DFT results

When K2Si2S5 in C2/c, No. 15 is calculated with GW (G0W0 from r2SCAN), the calculated electronic band gap is 5.4 eV.

We ran HSE06 with independent particles, at long wavelengths on TiSn7O16 in Immm and found that its Δn(ω→0) (IPA on HSE06 bands) is 0.102 and its long-wavelength refractive index (HSE06-IPA) is 1.96.

When a (11-20) slab of Ca3CrS5 in P6_3/mcm, No. 193 is calculated with DFT (r2SCAN), the surface energy per unit area is 0.6 J/m².

We ran DFT (r2SCAN) on a (110) slab of VIrBe4 in F-43m, No. 216 and found that its work function is 4.8 eV.